Formula  Symmetry  Case  Method  Remark  Result
Ga4Al4P3As5  Pm  -0.8% uniaxial strain along [010]  PET-OMat-S (machine-learned potential)  -  strain energy per atom 0.538 meV atom⁻¹; axial stress under uniaxial loading (tensile positive) -0.939 GPa
hexagonal TiMoS4  P-6m2  -1.5% (0001) biaxial strain  GFN1-xTB (tight binding)  doubtful: it relaxed to a cell whose proportions differ from the given one's by over 8%  strain energy per atom 4.519 meV atom⁻¹; mean in-plane normal stress in the tension-positive convention -2.910 GPa
monoclinic Pt3PdSi4  Pm  +3.6% (100) biaxial strain  SevenNet-l3i5 (machine-learned potential)  -  strain energy per atom 22.72 meV atom⁻¹; mean in-plane normal stress in the tension-positive convention 6.325 GPa
monoclinic HfPtS4  P2/m  +1.5% (100) biaxial strain  SevenNet-0+D3(BJ) (machine-learned potential)  -  strain energy per atom 3.226 meV atom⁻¹; mean in-plane normal stress in the tension-positive convention 1.821 GPa
trigonal CdZnO2  P3m1  -1% (0001) biaxial strain  SevenNet-0 (machine-learned potential)  -  strain energy per atom 1.306 meV atom⁻¹; mean in-plane normal stress in the tension-positive convention -1.446 GPa
cubic TaCo2  Fd-3m  +0.5% (111) biaxial strain  PET-OMat-S (machine-learned potential)  -  strain energy per atom 0.860 meV atom⁻¹; mean in-plane normal stress in the tension-positive convention 2.115 GPa
monoclinic Ti3CN2  P21/m  -1% (001) biaxial strain  GFN1-xTB (tight binding)  -  strain energy per atom 2.345 meV atom⁻¹; mean in-plane normal stress in the tension-positive convention -4.534 GPa
tetragonal In5AlN6  P-4m2  +0.75% (001) biaxial strain  GFN1-xTB (tight binding)  -  strain energy per atom 0.613 meV atom⁻¹; mean in-plane normal stress in the tension-positive convention 0.794 GPa
monoclinic NbWGe2Si2  Cm  under biaxial strain of +2% in the (001) plane, other dimensions fixed  SevenNet-l3i5 (machine-learned potential)  -  strain energy per atom 14.42 meV atom⁻¹; mean in-plane normal stress in the tension-positive convention 7.316 GPa
monoclinic AlBN2  Cm  -1% (001) biaxial strain  PET-OMat-S (machine-learned potential)  -  strain energy per atom 3.007 meV atom⁻¹; mean in-plane normal stress in the tension-positive convention -5.489 GPa
monoclinic TaNbO5  P21/m  -2.4% strain applied along the [010] axis  PET-OMat-S (machine-learned potential)  -  strain energy per atom 5.810 meV atom⁻¹; axial stress under uniaxial loading (tensile positive) -5.338 GPa
rhombohedral LaYAl2O6  R32  +0.8% (0001) biaxial strain  MACE-MPA-0 (machine-learned potential)  -  strain energy per atom 1.904 meV atom⁻¹; mean in-plane normal stress in the tension-positive convention 3.489 GPa
trigonal GaAlN2  P3m1  +1% (0001) biaxial strain  revTPSS  doubtful: it includes the strain energy of another functional's geometry  strain energy per atom 0.789 meV atom⁻¹
rhombohedral MgZnO2  R-3m  -1.5% strain applied along the [11-20] axis  DFT (LDA)  -  strain energy per atom 1.786 meV atom⁻¹; axial stress under uniaxial loading (tensile positive) -4.217 GPa
trigonal TiSn2S2Se4  P3m1  -2% strain applied along the [11-20] axis  DFT (LDA)  -  strain energy per atom 3.374 meV atom⁻¹; axial stress under uniaxial loading (tensile positive) -2.394 GPa
rhombohedral Mg2AsI  R3m  +1.5% strain applied along the [11-20] axis  SCAN  -  strain energy per atom 0.900 meV atom⁻¹; axial stress under uniaxial loading (tensile positive) 0.623 GPa
ZrTi3O8  C222  +2.4% biaxial strain in the (010) plane, other dimensions held  rigid-ion Morse (force field)  -  strain energy per atom 20.54 meV atom⁻¹; mean in-plane normal stress in the tension-positive convention 10.49 GPa
In5PAs4  I-4  -1% uniaxial strain along [100]  DFT (PBE)  -  strain energy per atom 0.448 meV atom⁻¹; axial stress under uniaxial loading (tensile positive) -0.500 GPa
cubic Ti6IrAu  Pm-3  -1.5% strain applied along the [001] axis  PET-MAD-S 1.6 (machine-learned potential)  -  strain energy per atom 1.933 meV atom⁻¹; axial stress under uniaxial loading (tensile positive) -2.539 GPa
cubic Si5Ge3  P-43m  -0.75% strain applied along the [110] axis  DFT (r2SCAN)  -  strain energy per atom 0.613 meV atom⁻¹; axial stress under uniaxial loading (tensile positive) -1.222 GPa
monoclinic MgZn7O8  Pm  uniaxial [001] strain of -1.5%, laterally clamped  rigid-ion Morse (force field)  -  strain energy per atom 1.721 meV atom⁻¹; axial stress under uniaxial loading (tensile positive) -3.175 GPa
orthorhombic AgCu2Sn  Pmm2  uniaxial [001] strain of -2.25%, laterally clamped  DFT (PBEsol)  -  strain energy per atom 3.925 meV atom⁻¹; axial stress under uniaxial loading (tensile positive) -3.561 GPa
Al5P3As2  I-4m2  -2.25% biaxial strain in the (110) plane, other dimensions held  GFN1-xTB (tight binding)  -  strain energy per atom 10.97 meV atom⁻¹; mean in-plane normal stress in the tension-positive convention -3.841 GPa
orthorhombic SnGe  I212121  -1.6% (001) biaxial strain  PET-OMat-S (machine-learned potential)  -  strain energy per atom 3.637 meV atom⁻¹; mean in-plane normal stress in the tension-positive convention -1.237 GPa
orthorhombic AuIn4  Ccce  +0.75% (001) biaxial strain  MACE-MPA-0 (machine-learned potential)  -  strain energy per atom 0.402 meV atom⁻¹; mean in-plane normal stress in the tension-positive convention 0.333 GPa
Mo2ReS3Se3  -  sheet, -0.75% equibiaxial in-plane strain  PET-MAD-S 1.6 (machine-learned potential)  -  strain energy per atom 1.610 meV atom⁻¹; average in-plane stress σ2D (+ tensile, − compressive) -1.121 N/m
orthorhombic GaAl4As5  Imm2  -0.5% strain applied along the [001] axis  DFT (LDA)  -  strain energy per atom 0.138 meV atom⁻¹; axial stress under uniaxial loading (tensile positive) -0.373 GPa
rhombohedral gallium(II) sulfide  R-3m  +1.2% (0001) biaxial strain  SevenNet-0+D3(BJ) (machine-learned potential)  -  strain energy per atom 2.347 meV atom⁻¹; mean in-plane normal stress in the tension-positive convention 1.398 GPa
orthorhombic ZrTi2VC4  Pmmm  -2.4% (001) biaxial strain  PET-MAD-S 1.6 (machine-learned potential)  -  strain energy per atom 21.31 meV atom⁻¹; mean in-plane normal stress in the tension-positive convention -13.89 GPa
tetragonal NbW2  I4/mmm  +0.8% (001) biaxial strain  PET-MAD-S 1.6 (machine-learned potential)  -  strain energy per atom 2.186 meV atom⁻¹; mean in-plane normal stress in the tension-positive convention 2.617 GPa
trigonal Cd2Zn2S3Se  P3m1  +1.5% (0001) biaxial strain  Stillinger-Weber (force field)  -  strain energy per atom 4.637 meV atom⁻¹; mean in-plane normal stress in the tension-positive convention 2.120 GPa
hexagonal NiPt  P-6m2  +3.6% strain applied along the [0001] axis  vdW-DF-C09  doubtful  strain energy per atom 15.54 meV atom⁻¹